First-principles data

When the point defect Ga(Au)× in LaAuGa2 in R-3m, #166 (32-site supercell, all Δμ = 0 relative to the elemental phases) is calculated with PET-MAD-S 1.6 (machine-learned potential), the defect formation energy is 0.53 eV.
We ran PET-OMat-S (machine-learned potential) on the point defect Va(N)× (site 2 of 4) in InAlN2 in Pmn21, #31 (32-site supercell, all Δμ = 0 relative to the elemental phases) and found that its defect formation energy is 1.58 eV.
We ran PET-MAD-S 1.6 (machine-learned potential) on the point defect Cd(Mg)× in Mg2Cd2S3Te in Cmmm, #65 (32-site supercell, all Δμ = 0 relative to the elemental phases) and found that its defect formation energy is 1.60 eV.
When the point defect W(i)× in CuInW2O8 in P2, #3 (24-site supercell, all Δμ = 0 relative to the elemental phases) is calculated with HSE (remark: doubtful), the defect formation energy is 4.05 eV.
We ran HSE on the point defect Va(Cl)× (4-fold site) in potassium germanium trichloride (KGeCl3) in P-1, #2 (30-site supercell, all Δμ = 0 relative to the elemental phases) and found that its defect formation energy is 2.73 eV.
When the point defect Mo(Hf)× in HfMoFe4 in F-43m, #216 (24-site supercell, all Δμ = 0 relative to the elemental phases) is calculated with LDA (remark: doubtful: it includes the strain energy of another functional's geometry), the defect formation energy is 0.81 eV.
We ran r²SCAN on the point defect Zr(Sc)× (3-fold site) in Sc8ZrN6 in R-3, #148 (30-site supercell, all Δμ = 0 relative to the elemental phases) and found that its defect formation energy is 0.45 eV.
We ran BEEF-vdW on the point defect Va(Y)× (next to 12 Ni and 4 Y) in MgY3Ni8 in Cm, #8 (36-site supercell, all Δμ = 0 relative to the elemental phases) (remark: doubtful: it includes the strain energy of another functional's geometry) and found that its defect formation energy is 1.05 eV.
We ran r²SCAN on the point defect In(P)× (site 2 of 3) in In2PSb in Pm, #6 (24-site supercell, all Δμ = 0 relative to the elemental phases) (remark: doubtful) and found that its defect formation energy is 1.90 eV.
We ran SevenNet-0 (machine-learned potential) on the point defect Pd(Au)× (site 2 of 5) in VPd3Au12 in P4/mmm, #123 (32-site supercell, all Δμ = 0 relative to the elemental phases) and found that its defect formation energy is -0.06 eV.
When the point defect Va(Zn)× (site 2 of 3) in Ca6Zn5Sn in Immm, #71 (24-site supercell, all Δμ = 0 relative to the elemental phases) is calculated with LDA (remark: doubtful: it includes the strain energy of another functional's geometry), the defect formation energy is 0.71 eV.
We ran GGA-PBEsol on the point defect Va(U)× in U2O2Te in I4/mmm, #139 (25-site supercell, all Δμ = 0 relative to the elemental phases) and found that its defect formation energy is 0.26 eV.
We ran GGA-PBEsol on the point defect Va(Sn)× (site 2 of 2) in Sn4GeTe5 in C2/m, #12 (30-site supercell, all Δμ = 0 relative to the elemental phases) (remark: doubtful) and found that its defect formation energy is 0.63 eV.
We ran r²SCAN on the point defect Va(Au)× in SrAu2In in P63/mmc, #194 (32-site supercell, all Δμ = 0 relative to the elemental phases) and found that its defect formation energy is 0.80 eV.
When the point defect Va(In)× (site 1 of 2) in In3AlAs4 in I-42m, #121 (40-site supercell, all Δμ = 0 relative to the elemental phases) is calculated with r²SCAN+D3(BJ)-ATM (remark: doubtful), the defect formation energy is 4.16 eV.
We ran r²SCAN on a neutral Cu vacancy in SrCuSi3 in I4mm (25-atom cell, from the pure elements) and found that its defect formation energy is 1.62 eV.